Simulation summary

1. wurtzite GaN, iridium dopant on a gallium site, net spin 1 μB at charge +1 and 2 μB at charge 0: r2SCAN mass-weighted displacement ΔQ between charge states +1 and 0 2.82 amu^½ Å, largest shift in atomic position between the relaxed +1 and 0 charge states 0.16 Å
2. 4H-SiC [P63mc], Cl on C's site, on the hexagonal site of C, net spin 0 μB at charge +3 and 1 μB at charge +2, in a metastable form at charge +3: DD-r2SCAN mass-weighted displacement ΔQ between charge states +3 and +2 1.43 amu^½ Å, largest shift in atomic position between the relaxed +3 and +2 charge states 0.25 Å
3. c-Si, defect pair of gold at a substitutional site and antimony at a substitutional site, net spin 2 μB at charge 0 and 1 μB at charge -1: r2SCAN (remark: the spin is unsure) mass-weighted displacement ΔQ between charge states 0 and -1 2.59 amu^½ Å, largest shift in atomic position between the relaxed 0 and -1 charge states 0.13 Å
4. ordered Hf0.5Zr0.5O2 [Pc, monoclinic], oxygen vacancy, on the O site with 2 Hf + 2 Zr neighbours at a mean 2.19 Å, net spin 0 μB at charge 0 and 1 μB at charge -1, in a metastable form at charge 0: r2SCAN mass-weighted displacement ΔQ between charge states 0 and -1 2.06 amu^½ Å, largest shift in atomic position between the relaxed 0 and -1 charge states 0.12 Å
5. β-Si3N4, defect pair of a silicon-on-nitrogen antisite defect and a nitrogen vacancy, on the N site with 3 Si neighbours at a mean 1.73 Å and the N site with 3 Si neighbours at a mean 1.74 Å, net spin 1 μB at charge +1 and 0 μB at charge 0, in a metastable form at charge 0: r2SCAN mass-weighted displacement ΔQ between charge states +1 and 0 1.53 amu^½ Å, largest shift in atomic position between the relaxed +1 and 0 charge states 0.20 Å
6. monoclinic Ga2O3, magnesium dopant on a gallium site, on the Ga site with 6 O neighbours at a mean 2.00 Å, net spin 1 μB at charge 0 and 0 μB at charge -1: DD-r2SCAN (remark: this level is far from its measurements) mass-weighted displacement ΔQ between charge states 0 and -1 2.79 amu^½ Å, largest shift in atomic position between the relaxed 0 and -1 charge states 0.22 Å
7. alpha-quartz SiO2 [P3221, trigonal], phosphorus dopant on an oxygen site, net spin 1 μB at charge +4 and 0 μB at charge +3, in a metastable form at charge +4: r2SCAN (remark: it has rearranged away from the named sites; one charge is never the lowest (negative U); an unsure charge correction; one charge would lose its carrier to a band) mass-weighted displacement ΔQ between charge states +4 and +3 13.03 amu^½ Å, largest shift in atomic position between the relaxed +4 and +3 charge states 1.13 Å
8. InGaZnO4 [P2/m, monoclinic], iron dopant on a gallium site, with its cations ordered, net spin 4 μB at charge +1 and 5 μB at charge 0: HISS mass-weighted displacement ΔQ between charge states +1 and 0 2.00 amu^½ Å, largest shift in atomic position between the relaxed +1 and 0 charge states 0.20 Å
9. baddeleyite-type HfO2, cadmium dopant on a hafnium site, net spin 0 μB at charge 0 and 1 μB at charge -1: r2SCAN (remark: one charge is never the lowest (negative U)) mass-weighted displacement ΔQ between charge states 0 and -1 4.87 amu^½ Å, largest shift in atomic position between the relaxed 0 and -1 charge states 0.74 Å